BEEF-vdW on rescaled rev-vdW-DF2 geometries predicts that substitutional Mo at a top-layer Al site of the Al-terminated NiAl(100) surface (remark: the same calculation in rev-vdW-DF2 missed its lab check on pure metals) has a ΔE_seg (this site minus the equivalent site at 5.7 Å depth) of -0.48 eV.
r2SCAN (VASP) predicts that interstitial C at the coherent twin boundary on (111) in Ag [Fm-3m] (remark: not checked against measurements) has an E_seg at the most favorable fault site, negative for attraction to the fault of -0.091 eV.